Computed values

* MgZrF6 (Fm-3m): r2SCAN meta-GGA (remark: has imaginary modes) high-frequency dielectric constant 1.96, ε0 − ε∞ 3.44, refractive index (RI) 1.40, optical birefringence 0.000, reflectivity below the band gap 0.028, electronic polarizability αe 7.33 Å³ per formula unit
* CdMg5O6 (C2/m, No. 12): HSE06 hybrid DFT high-frequency dielectric constant 3.29, refractive index (RI) 1.81, optical birefringence 0.005, reflectivity below the band gap 0.084, electronic polarizability αe 12.4 Å³ per formula unit
* CrLa3O6S3W (P63/m, No. 176): HSE06 hybrid DFT high-frequency dielectric constant 5.74, refractive index (RI) 2.40, optical birefringence 0.188, reflectivity below the band gap 0.169, electronic polarizability αe 31.4 Å³ per formula unit
* BaBiO6Ru (P312, No. 149): HSE06 hybrid DFT high-frequency dielectric constant 5.04, refractive index (RI) 2.24, optical birefringence 0.608, reflectivity below the band gap 0.147, electronic polarizability αe 20.1 Å³ per formula unit
* NaCHN4·H2O (Pmma, No. 51): r2SCAN and r2SCAN+rVV10 high-frequency dielectric constant 2.37, ε0 − ε∞ 1.48, refractive index (RI) 1.54, optical birefringence 0.212, reflectivity below the band gap 0.045, electronic polarizability αe 7.51 Å³ per formula unit
* VO2F (Cc): HSE06 hybrid DFT high-frequency dielectric constant 4.34, refractive index (RI) 2.08, optical birefringence 0.418, reflectivity below the band gap 0.124, electronic polarizability αe 6.14 Å³ per formula unit
* CoSeO4·5H2O (P-1, No. 2): HSE06 hybrid DFT high-frequency dielectric constant 2.45, refractive index (RI) 1.56, optical birefringence 0.025, reflectivity below the band gap 0.049, electronic polarizability αe 14.4 Å³ per formula unit
* Ca3LiO6Ru (R-3c, No. 167): HSE06 hybrid DFT high-frequency dielectric constant 4.41, refractive index (RI) 2.10, optical birefringence 0.015, reflectivity below the band gap 0.126, electronic polarizability αe 16.7 Å³ per formula unit
* AgPt2Se3 (P-3m1, No. 164): r2SCAN meta-GGA high-frequency dielectric constant 24.7, ε0 − ε∞ 4.41, refractive index (RI) 4.97, optical birefringence 1.654, reflectivity below the band gap 0.443, electronic polarizability αe 26.5 Å³ per formula unit
* 51R-silicon carbide: HSE06 hybrid DFT high-frequency dielectric constant 6.45, refractive index (RI) 2.54, optical birefringence 0.038, reflectivity below the band gap 0.189, electronic polarizability αe 3.18 Å³ per formula unit; vs experiment: SiC (phase not stated): refractive index = 2.67 (infrared); SiC (α (4H or 6H)): size of the birefringence = 0.043 (single crystal, at 589 nm); SiC (α): electronic permittivity = 6.7 (from n squared)
* Ag2AlAsS4 (P1): HSE06 hybrid DFT high-frequency dielectric constant 6.07, refractive index (RI) 2.46, optical birefringence 0.134, reflectivity below the band gap 0.179, electronic polarizability αe 27.2 Å³ per formula unit
* LaYTeO6 (P-31c): r2SCAN meta-GGA high-frequency dielectric constant 3.65, ε0 − ε∞ 15.7, refractive index (RI) 1.91, optical birefringence 0.096, reflectivity below the band gap 0.098, electronic polarizability αe 15.1 Å³ per formula unit
* AgRhF5 (C2/c): HSE06 hybrid DFT high-frequency dielectric constant 8.96, refractive index (RI) 2.99, optical birefringence 2.570, reflectivity below the band gap 0.249, electronic polarizability αe 16.9 Å³ per formula unit
* O12P3SbTi (R3c, No. 161): HSE06 hybrid DFT high-frequency dielectric constant 2.90, refractive index (RI) 1.70, optical birefringence 0.025, reflectivity below the band gap 0.068, electronic polarizability αe 21.4 Å³ per formula unit
* Ba3O4Sr (Pm-3m, No. 221): HSE06 hybrid DFT high-frequency dielectric constant 3.61, refractive index (RI) 1.90, optical birefringence 0.000, reflectivity below the band gap 0.096, electronic polarizability αe 18.1 Å³ per formula unit
* NiO6Si2Sr (C2/c, No. 15): r2SCAN+U and HSE06 high-frequency dielectric constant 3.05, ε0 − ε∞ 6.65, refractive index (RI) 1.75, optical birefringence 0.041, reflectivity below the band gap 0.074, electronic polarizability αe 11.1 Å³ per formula unit